Formula & Symmetry & Case & Method & Remark & Result \\
\hline
Fe in place of Ti paired with a vacancy of O at the head-to-tail 90° domain wall on (101) in tetragonal PbTiO3 & - & charge +1, defect at (0.5, 0.5, 0.5) and (1, 0.5, 0.5) of the non-polar parent's cell, one defect per 89 Å² of wall & PBEsol on r2SCAN+rVV10 geometries & not checked against measurements; the periodic cell distorts the wall's potential step; uncorrected for its images' field, which can attract the wall & binding energy to the wall (positive if they attract) 0.014 eV; size of its energy difference between the two domains 0.427 eV \\
solid Sn(C10H22Se2)Cl4 (C10H22Se2 has SMILES CCCC[Se]CC[Se]CCCC) & - & molecular solid, C2/c, 2 f.u. per primitive cell & rev-vdW-DF2 & this method missed its lab check on differences between like compounds; probably too high, as the crystal has no thermal expansion or disorder & sublimation entropy at 298 K and 1 bar 260 J/(mol K) \\
gaseous Rh(SiH3)2Cl(PF3)2 & - & - & ωB97X-D3(BJ) & - & dipole moment 2.75 D \\
neutral Na atom interacting with a neutral Hg atom in vacuum & - & lowest-energy electronic solution found, head-on encounter, energy as ECM & scalar-relativistic MP2 & not checked against measurements & distance of closest approach (at 1000 eV) 0.548 Å \\
amorphous SiO2 with 4.1 OH per nm² & - & reaction O-H* + Hf(OiPr)4 → O-Hf(OiPr)3* + iPrOH (Hf(OiPr)4 = tetraisopropoxohafnium) at a full inhibitor layer of (dimethylamino)trimethylsilane (bound by SiMe3(NMe2) + H* → SiC3H9* + C2H7N; 2.8 per nm²), less one molecule per cell,, 1.45 nm² cell, gas at 10 Pa & transition-state theory on optB88-vdW//r2SCAN+rVV10 & not checked against measurements; from a constrained structure, not a true saddle; one patch of a glass that a learned potential made; the slab has a lower form; with estimated vibrations & log10 of the reverse rate constant in s⁻¹ (250 °C) 6.3; log10 of the reaction probability per collision (250 °C) 0.0 \\
bare Cu(111) & - & inhibitor layer of 2,2,6,6-tetramethyl-3,5-heptanedione (enol) (bound by Hthd → C11H19O2* + ½ H2), 1.48 nm² cell & r2SCAN+rVV10 & this method missed its lab check on layers' densities and losses & reaction energy per added molecule (from 0 to 0.7 per nm²) -1.00 eV; reaction energy per added molecule (from 0.7 to 1.3 per nm²) -0.84 eV; reaction energy per added molecule (from 1.3 to 2 per nm²) 0.28 eV \\
(112̄3) symmetric tilt grain boundary about the [11̄00] axis in hcp Ti & - & - & PBEsol + Landauer transport & the same calculation in r2SCAN missed its lab check; may depend on the cell's size; its magnetic state is unsure & specific resistance of one spin channel alone (spin up) 8.96 fΩ m²; specific resistance of one spin channel alone (spin down) 8.95 fΩ m² \\
zinc blende Si₀.₅Ge₀.₅ & F4̄3m, cubic & pair made of Si-site C and the Si vacancy, an ordered alloy, charge +1, spin 1/2, about Cs symmetry, nucleus: Si with 4 Ge at 2.39 to 2.47 Å, 2.47 Å from the atom with the most spin, mean of 2 alike & DFT-HSE06 & sensitive to the k-mesh; the isotropic part lacks core polarization & principal ²⁹Si hyperfine value (smallest in size) -9.39 MHz; principal ²⁹Si hyperfine value (middle in size) -11.2 MHz; principal ²⁹Si hyperfine value (largest in size) -22.0 MHz \\
electron-impact fragmentation of SnClI₃ gas into the cation SnI₃⁺ and the atomic anion Cl⁻ & - & - & PBE0-D3(BJ)//ωB97X-D3(BJ) & not checked against measurements & thermochemical threshold energy at 0 K 7.51 eV \\
rocksalt MgO with 4 Mg replaced by Be in a supercell of 16 formula units & - & one quasi-random cell, (111) film at -2% biaxial strain, space group P1, pseudocubic axes a ≤ b ≤ c, single domain at 0 K and fixed strain & r2SCAN+rVV10 with PBEsol's Born charges and ε∞ & this method missed its lab check; for one orientation of the dopants; r2SCAN+rVV10 misses the rise in permittivity seen in real (Be,Mg)O films & mean static permittivity 9.46; static permittivity normal to the film 9.92; static permittivity along a 9.44; static permittivity along b 8.89; static permittivity along c 10.1 \\
gaseous TaF5 & - & - & PBE0-D3(BJ) & - & dipole moment 0.00 D; HOMO energy -12.26 eV; theoretical HOMO-LUMO gap 9.85 eV; zero-point energy 29.4 kJ/mol; standard entropy at 298 K 350 J/(mol K) \\
substitutional F on the O site in amorphous Ga-Zn-O (Ga:Zn = 1:2) & - & O site with Ga–O = 1.82 Å and Zn–O = 1.92, 1.99 Å before defect formation, EF = E_CBM, chemical potentials from ½F₂ and ½O₂ & HSE06 (relaxed in HSE06) & a learned potential made the glass; not checked against measurements; one site in one model; includes a lasting rearrangement of the glass & formation energy (charge -1) 0.64 eV \\